formula & space group & theory & result \\
\hline
Ba8La6H32Se & R-3 & HSE06 & calculated energy gap 3.40 eV \\
TcSb2 & Pnnm & PBEsol & magnetization M 0.23 μ_B/atom \\